First-principles data

[LDA] orthorhombic Ca2Ge: theoretical smallest direct gap = 0.279 eV
[HSE06@PBE] CaSrZr2O6 (P4/mmm, No. 123): theoretical smallest direct gap = 5.617 eV
[HSE06@PBE] Ge8Se3Te5 (Cm, No. 8): theoretical smallest direct gap = 0.707 eV
[rev-vdW-DF2] HBr phase III (Cmc21, No. 36): theoretical smallest direct gap = 4.442 eV
[optB88-vdW] Y6ScInN8 (R-3m): theoretical smallest direct gap = 0.914 eV
[GW (G₀W₀@LDA)] cubic CaHfO3: theoretical smallest direct gap = 5.678 eV
[PBE] WTe2, sheet: theoretical smallest direct gap = 1.062 eV
[r²SCAN] NaAg7O4 (R-3m, No. 166), constrained to the CuAg7O4 lattice: theoretical smallest direct gap = 0.374 eV